At the r²SCAN level, the (10-11) surface of hexagonal-diamond Ge (space group P63/mmc) (ending in Ge over Ge and Ge) shows a work function of 4.68 eV. Experiment gives Ge (Fd-3m) a work function of 4.76 eV.

According to r²SCAN, the (100) surface of SrPtAl2 (space group Cmcm) (ending in SrPtAl2 over SrPtAl2) has a work function of 4.02 eV.

According to r²SCAN, the (0001) surface of HfMn₂ (space group P6₃/mmc) (outermost layer Hf, subsurface Mn) has a work function of 3.94 eV.

At the r²SCAN+rVV10 level, the (111) surface of antiperovskite Sr₃SnO (space group Pm3̄m) (outermost layer O, subsurface Sr₃Sn) shows a work function of 3.69 eV.

At the r²SCAN level, the (011) surface of W₂CoB₂ (space group Immm) (outermost layer WB, subsurface WB) shows a work function of 4.13 eV.

At the r²SCAN level, the (110) surface of cubic Pt₃Al (outermost layer PtAl, subsurface 2 Pt) shows a work function of 4.84 eV.

At the r²SCAN level, the (103) surface of Ca₆MgAl (space group I4/mmm) (outermost layer Mg, subsurface Ca) shows a work function of 2.95 eV.

At the r²SCAN level, the (001) surface of Sc₃Hf₂Si₄ (space group P4₁2₁2) (outermost layer Sc, subsurface Si) shows a work function of 4.14 eV.

According to r²SCAN+rVV10, the (201) surface of Ta₅S₈ (space group C2/m) (outermost layer Ta, subsurface S) has a work function of 4.81 eV.

According to r²SCAN, the (001) surface of MgPtAl (space group Pnma) (ending in Mg over Pt) has a work function of 3.94 eV.

At the r²SCAN level, the (101̄0) surface of Zr₅Al₃ (space group P6₃/mcm) (outermost layer ZrAl, subsurface Zr) shows a work function of 3.87 eV. Experimentally, Zr5Al3 (phase not stated) has a work function of 3 eV (1550 K, approximate).

At the r²SCAN level, the (001) surface of Ag₂CuGeS₄ (space group I4̄) (outermost layer Ag (out of AgCu), subsurface 2 S) shows a work function of 5.80 eV.

At the r²SCAN level, the (110) surface of Ni₃Cu (space group Pm3̄m) (outermost layer NiCu, subsurface 2 Ni) shows a work function of 4.56 eV.

At the r²SCAN level, the (001) surface of MgTi₃Zn₄ (space group Pmmm) (outermost layer TiZn, subsurface TiZn and TiZn) shows a work function of 3.93 eV.

According to r²SCAN, the (0001) surface of Fe₃SnGe (space group R3̄m) (outermost layer half a plane of Sn, subsurface Fe₃Ge) has a work function of 4.70 eV.

At the r²SCAN level, the (110) surface of Cu₇Ge (space group Fm3̄m) (outermost layer half a plane of Cu, subsurface Cu₃Ge) shows a work function of 4.43 eV.

At the r²SCAN level, the (001) surface of PrOsPO (space group P4/nmm) (ending in Pr over 2 O) shows a work function of 3.57 eV.

According to r²SCAN, the (011) surface of Mg₅CrRh₆ (space group Immm) (outermost layer Rh, subsurface Mg and Rh) has a work function of 3.91 eV.

According to r²SCAN, the (010) surface of Zr₂CuZn₃ (space group Pmm2) (outermost layer ZrCuZn, subsurface ZrZn₂) has a work function of 4.25 eV.

At the r²SCAN level, the (100) surface of TmCoGa₅ (space group P4/mmm) (outermost layer 3 Ga, subsurface TmCoGa₂) shows a work function of 4.67 eV.

According to r²SCAN, the (101) surface of NiIrO4 (space group I41md) (ending in Ni over O) has a work function of 4.63 eV.

At the r²SCAN+rVV10 level, the (101) surface of Sr₁₀Bi₄O₃ (space group I4/mmm) (outermost layer SrO, subsurface Sr, SrO and Sr) shows a work function of 2.75 eV.

According to r²SCAN, the (100) surface of LaCu₃Ru₄O₁₂ (space group Im3̄) (outermost layer LaCu₃O₄, subsurface 2 O) has a work function of 3.54 eV.

According to r²SCAN, the (010) surface of La₃Ni₄Ge₄ (space group Immm) (outermost layer La₃Ni₄Ge₄, subsurface La₃Ni₄Ge₄) has a work function of 3.61 eV.